We ran r2SCAN on an O atom (bonded to 2 In and 1 Ga; to 1 In and 2 Ga without the defect; 3.20 Å from the defect) at an O vacancy (charge 0; the missing O was bonded to 1 In, 1 Ga and 2 Zn; nearest metals Zn at 1.5 Å, Ga at 2.0 Å, Zn at 2.3 Å, In at 2.9 Å and Ga at 3.3 Å) in a-InGaZnO4 (remark: not checked against measurements; a learned potential made the glass; with the core hole its sign may differ) and found that its initial-state O 1s binding-energy shift (relative to its element's mean in the defect-free film) is -0.51 eV and its initial-state O 1s binding-energy shift (relative to the same atom without the defect) is -0.23 eV.
When an O atom (neighbours Zn at 2.00 Å (which has 5 O), In at 2.16 Å (6 O), In at 2.20 Å (6 O), In at 2.21 Å (6 O); 3.61 Å from the defect) at an O vacancy holding one H (charge -1; as H on metal; the missing O was bonded to 4 In; nearest metals In at 1.7 Å, In at 2.2 Å, In at 2.3 Å, In at 2.6 Å and In at 3.7 Å) in amorphous mixed oxide of indium, gallium and zinc in the atomic proportions 5:1:6 is calculated with r2SCAN (remark: not checked against measurements; a learned potential made the glass; it may ionize in a larger cell; metals trap two of the electrons, and in HSE06 such forms are almost never as stable as charge +1; without the cell's charged background, about 0.2 eV higher per unit of positive charge; with the core hole its sign may differ), the initial-state O 1s binding-energy shift (relative to its element's mean in the defect-free film) is -0.45 eV and the initial-state O 1s binding-energy shift (relative to the same atom without the defect) is -0.48 eV.